sinoite (Si₂N₂O), oxygen vacancy complexed with the hydrogen interstitial, charge state +1 by r²SCAN (remark: such values missed their lab check; the H fills the vacancy) -> mean N 1s BE shift vs. defect-free bulk in the initial-state approximation (4 atoms 2.7 Å from the defect centre, lower-valued of 2 groups at this distance) 1.04 eV, nitrogen 1s initial-state chemical shift in binding energy, referenced to the perfect lattice and averaged over the 2 atoms in the higher-valued of 2 distinct sets lying 2.7 Å from the centre of the defect 1.12 eV, average change in oxygen 1s binding energy from its perfect-crystal value for 2 atoms 3.3 Å from the defect center (initial-state approximation) 0.66 eV, average change in nitrogen 1s binding energy from its perfect-crystal value for 2 atoms 3.6 Å from the defect center (initial-state approximation) 0.62 eV
AlN (aluminum nitride), aluminum-site scandium complexed with aluminum-site silicon, charge state +1 by r²SCAN (remark: such values missed their lab check) -> N 1s E_B(defective) − E_B(pristine) in the initial-state picture for an atom 1.1 Å from the defect centre 0.91 eV, N 1s E_B(defective) − E_B(pristine) in the initial-state picture for an atom 2.3 Å from the defect centre 1.30 eV, N 1s E_B(defective) − E_B(pristine) in the initial-state picture for an atom 2.4 Å from the defect centre 1.22 eV, nitrogen 1s initial-state core-level shift (CLS) in binding energy with respect to the pristine crystal, for the one atom with the lower value among 2 inequivalent types 2.6 Å from the center of the defect 0.21 eV, initial-state ΔE_B(N 1s) w.r.t. perfect crystal (one atom at r = 2.6 Å from defect center, higher-valued of 2 site types at this r) 0.35 eV, N 1s E_B(defective) − E_B(pristine) in the initial-state picture for an atom 3.2 Å from the defect centre 1.14 eV